First-principles data

r2SCAN meta-GGA predicts that O interstitial defect in amorphous InGaZnO4 (at a site where it rests at charge 0 as a peroxide ion, with O bonded to Zn at 1.97 Å, Zn at 2.02 Å, In at 2.52 Å, and O bonded to Ga at 1.92 Å, In at 2.23 Å) (remark: a learned potential made the glass; not checked against measurements, and a related check on crystals missed; a single hole may be bound too weakly; one site in one model; a lower form of another sort isn't counted) has an effective correlation energy U of -0.55 eV. TASK gives an O vacancy near the interface of SiO2 on 4H-SiC(11-20) (3.0 Å into the amorphous SiO2 from interface 2, at a site bonded to 2 Si) (remark: one site in one model; the same calculation in HSE06 missed its lab check) an effective correlation energy U (charge +1) of -0.98 eV. HSE06 hybrid DFT gives an O2_i molecule in a-In-Ga-Zn-O at an In:Ga:Zn atomic ratio of 2:1:1 (void-edge site that at charge 0 holds triplet O2 bound end-on to Zn, O–Zn = 2.43 Å, distal O not bonded to a metal) (remark: a learned potential made the glass; not checked against measurements, and a related check on crystals missed; one site in one model) an effective correlation energy U of -0.72 eV.